Compound & Symmetry & System & Functional & Remark & Highest zone-center phonon frequency [cm-1] \\
\hline
TiGeO4 & P21/c, monoclinic & - & DFT (PBEsol) & without LO-TO splitting & 795 \\
BaAu2SiTe4 & I222 & - & MACE-MPA-0 (machine-learned potential) & without LO-TO splitting & 300 \\
Ca6ZrSe8 & Fm-3m, cubic & at a pressure of 4 GPa & DFT (PBEsol) & without LO-TO splitting & 283 \\
NaCaAlH6 & F-43m, cubic & - & PET-OMAD-S+D3(BJ) (machine-learned potential) & without LO-TO splitting & 1686 \\
La2TaNb3Ir4 & C222, orthorhombic & - & PET-OMat-S (machine-learned potential) & without LO-TO splitting & 258 \\
K2Na2TiTe4 & C222, orthorhombic & ε_biax = +2% in the (100) plane, all other strains zero & DFT (PBEsol) & without LO-TO splitting & 285 \\
ZrTiPt & P4/nmm, tetragonal & - & r2SCAN meta-GGA & without LO-TO splitting & 302 \\
ScInGaN3 & P3m1, trigonal & at a pressure of 12 GPa & r2SCAN meta-GGA & without LO-TO splitting & 679 \\
HfSeH2 & R3m, rhombohedral & - & DFT-LDA & without LO-TO splitting & 1427 \\
ZrHf2O6 & Cm, monoclinic & - & r2SCAN meta-GGA & without LO-TO splitting & 768 \\
Ta3NbCr2 & P4/mmm, tetragonal & using the Ta3NbMo2 cell parameters & HISS & without LO-TO splitting & 296 \\
WNbS2Se2 & P-6m2, hexagonal & - & rVV10 & without LO-TO splitting & 391 \\
NaRhSe2 & P-3m1, trigonal & - & PET-OMat-S (machine-learned potential) & without LO-TO splitting & 230 \\
FeCuN & P4/nmm, tetragonal & - & r2SCAN meta-GGA & without LO-TO splitting & 535 \\
WMoPtAl9 & P312, trigonal & - & MACE-MPA-0 (machine-learned potential) & without LO-TO splitting & 327 \\
Si2Cl & R-3m, rhombohedral & - & r2SCAN+rVV10 & without LO-TO splitting & 587 \\
NaLiTa2S4 & P-3m1, trigonal & ε_biax = -1.5% in the (0001) plane, all other strains zero & DFT (PBEsol) & without LO-TO splitting & 453 \\
Fe2Al3 & P-3m1, trigonal & - & HSE06 hybrid DFT & not the ground state; without LO-TO splitting & 378 \\
PtAuZn & I4mm, tetragonal & - & PET-OMat-S (machine-learned potential) & without LO-TO splitting & 189 \\
VMo3S2Se6 & P3m1 & - & rVV10 & without LO-TO splitting & 406 \\
NiTe & R3m, rhombohedral & - & DFT (PBEsol) & without LO-TO splitting & 253 \\
ScPt2Ga & P63/mmc, hexagonal & - & HSE06 hybrid DFT & without LO-TO splitting & 218 \\
HfIrCoAl & F-43m, cubic & - & PET-OMat-S (machine-learned potential) & without LO-TO splitting & 271 \\
CuAlCOCl4 & P-1, triclinic & -0.5% [100] uniaxial strain & r2SCAN+D3(BJ) & without LO-TO splitting & 2166 \\